HSE06 run on an O vacancy with added 2 H near the interface of SiO2 on the polar faces of Al0.25Ga0.75N, 1.0 Å into the amorphous SiO2 from interface 1, the metal face, (0001), of Al0.25Ga0.75N against SiO2 (remark: one site in one model) finished: net spin magnetic moment in charge state +2 = 0.00 Bohr magnetons
HSE06 run on interstitial H near the Si(001)/SiO2 interface, 1.2 Å into Si, measured from interface 1, 2 Si bonds (q = +1), 1 Si bonds (q = -1) (remark: one site in one model) finished: net spin magnetic moment in charge state -1 = 0.00 Bohr magnetons, d_min of the H atom (bond to Si, q = -1) = 1.605 Å, q_IAO(H), charge state -1 = -0.27 e